First-principles data

According to HSE06 hybrid DFT, a normal As-As bond with an extra H atom near the Al2O3/GaAs(001) interface with As termination (top interface Al2O3/GaAs(001) with As termination, no. 1, 1.0 Å on the GaAs side) (remark: one site in one model; shallow levels aren't counted; includes a wider rearrangement of the stack) has an equilibrium charge state with EF = E_VBM of GaAs of 1 e and a stable charge state at the CBM of GaAs of -1 e.